Computed values

monoclinic Hf₂Se₈TiZr (C2/m), two-dimensional crystal, 3-layer / HSE06+D3 / electron affinity (EA) 5.16 eV
triclinic Ni₃Sb₂Sn₂ (P1), neutral nickel vacancy (next to 2 Ni, 3 Sb and 3 Sn), supercell of 35 atoms / r2SCAN+rVV10 / DOS near E_F (about ±0.4 eV) 0.408 states/eV per atom
tetragonal AlGa₆La (P4/mmm), nickel replacing aluminum, substituted fraction x = 1/4 / PBEsol / DOS near E_F (about ±0.4 eV) 0.365 states/eV per atom
trigonal KRhTe₂ (P3̄m1) / r2SCAN / a 4.100 Å / cell length c 7.763 Å
tetragonal Ir₅RuSi₄Ta₂ (I4/mmm) / PBEsol / B_0 289 GPa
MnAu3, (100) film, about 8 Å thick, with Ag for the outermost Au / WC / net magnetization 1.07 μB/atom
Y2Cu2Ga (Cmmm), (110) surface, 7.7 Å film / PBEsol / computed E_g 0.00 eV
monoclinic BrF₂HgRb(010) surface (P2₁/m), t_film = 9.7 Å / r2SCAN / electron affinity (EA) 3.55 eV
hexagonal Co₅Fe(101̄0) surface (P6̄2m), t_film = 7.4 Å / HSE06 / computed E_g 0.00 eV
trigonal Ge₄Ir (P3₁21), scandium replacing iridium, Sc doping level: 16.7% / HSE06 / DOS near E_F (about ±0.4 eV) 0.244 states/eV per atom
cubic H₆LaNaOs (F4̄3m), magnesium replacing sodium, substituted fraction x = 1/8 / HSE06 / substitutional energy 1.62 eV
tetragonal Al₂As₂Ga₃Sb₃(100) surface (I4̄m2), t_film = 6.3 Å / HSE06 (remark: doubtful: the cells may differ in a second way, such as a distortion that only some of them made, so their differences needn't come from the stated change) / computed E_g 0.51 eV
cubic Co₃V (Pm3̄m), palladium replacing cobalt, substituted fraction x = 1/24 / HSE06 / DOS near E_F (about ±0.4 eV) 0.404 states/eV per atom
HfMoGe (P31m), neutral Ge vacancy (next to 6 Hf and 3 Mo), 27-atom cell / PBEsol / DOS near E_F (about ±0.4 eV) 0.787 states/eV per atom
CaZn2Si2 (I4/mmm) / r2SCAN+D3(BJ)-ATM / DOS near E_F (about ±0.2 eV) 0.170 states/eV per atom
NiAs-type CoSb(112̄0) surface, t_film = 7.6 Å / HSE06 / computed E_g 0.00 eV
Ir2Rh (I41/amd), (001) surface, 11.4 Å film / r2SCAN / DOS near E_F (about ±0.2 eV) 1.099 states/eV per atom
KLaTi2O6 (C2/m), F substituting for O (4-fold site), 1 in 18 / TM (remark: doubtful: it includes the strain energy of another functional's geometry) / substitutional energy 0.52 eV
Ti4SiN2 (Cmcm) / HSE12s / DOS near E_F (about ±0.4 eV) 0.381 states/eV per atom
NiAl3 (Pmmm), neutral Al vacancy (next to 10 Al and 2 Ni), 32-atom cell, Ni-rich / PBEsol (remark: doubtful) / formation energy E_f 0.12 eV
monoclinic Al₂In₃P₅(100) surface (C2/m), t_film = 16.2 Å / HSE06 (remark: doubtful) / DOS near E_F (about ±0.2 eV) 0.193 states/eV per atom
trigonal AuBiCuIn (P3m1), neutral indium-on-bismuth antisite defect, 36-atom supercell, referenced to the pure elements / r2SCAN / formation energy E_f -0.43 eV
tetragonal CrW₈ (I4/mmm) / r2SCAN+rVV10 / DOS near E_F (about ±0.4 eV) 0.465 states/eV per atom
hexagonal SSeTlY (P6₃mc) / r2SCAN+SOC / electron effective mass m* 0.70 m₀
monoclinic Bi₂FeHfO₆(010) surface (P2₁/c), t_film = 12.0 Å / r2SCAN / ionization potential (IP) 4.24 eV
BiMg₅Rh₆, (010) thin film, around 13 Å thick, {110} surface in the parent cubic setting, substitutional Cd on the outermost Mg sites / MGGAC / computed E_g 0.00 eV
Po (R-3m), (10-10) surface, 6.9 Å film / TASK / WF 4.45 eV
tetragonal Ir₂PdZn₄ (I4/mmm), neutral palladium self-interstitial, supercell of 28 atoms / r2SCAN / largest atomic shift in the host crystal 0.090 Å
Ag7HgAl4 (C2/m), far pair / rev-vdW-DF2 (remark: doubtful: it includes the strain energy of another functional's geometry) / pair interaction energy (negative = attractive) 0.041 eV
scheelite-type BaO₄W (I4₁/a), ruthenium replacing tungsten, Ru doping level: 10% / PBEsol / total magnetic moment per cell 2 Bohr magnetons / largest local spin magnetic moment μ_spin 0.863 Bohr magnetons
orthorhombic Mg₂PdSr (Cmcm), calcium replacing strontium, substituted fraction x = 1/8 / PET-OMat-S (machine-learned potential) / substitutional energy -0.03 eV
Sn2Zr3Se8 (C2/m), (110) surface, 20.0 Å film / PBEsol / computed minimum direct band gap 0.505 eV